DFT results

We ran PBEsol on r2SCAN geometries on Hf dissolved in IrSi (Pnma) (rich limits set by the pure elements or spontaneous vacancies, ignoring other compounds) (remark: the same calculation in r2SCAN missed its lab check) and found that its Q (V_Ir mechanism, equilibrium, Ir-rich, from the most stable site) is 5.39 eV and its Si-rich equilibrium activation enthalpy of diffusion via V_Ir, with its most stable site as the zero of energy is 3.01 eV.